DFT results

Calculations on the (11-20) surface of CNTaTi [R3m, no. 160] (9.2 Å thick layer) with LDA yield a density of states within about 0.2 eV of the Fermi energy of 0.355 states/eV per atom.
With LDA (VWN), we obtain for zinc-blende GaBi [F-43m] a density of states within about 0.2 eV of the Fermi energy of 0.117 states/eV per atom.
Calculations on the (110) surface of MnPtSb [F-43m] (11.0 Å film) with r2SCAN+rVV10 yield a density of states within about 0.2 eV of the Fermi energy of 0.418 states/eV per atom, a spin polarisation of the electronic states near the Fermi level of 18.34 % and a maximum local spin moment of 4.227 μ_B.
Calculations on the (100) surface of AgC$_2$ZnZr [I-4m2, no. 119] (4.1 Å thick layer) with r2SCAN+D3(BJ)-ATM yield a density of states within about 0.2 eV of the Fermi energy of 0.522 states/eV per atom.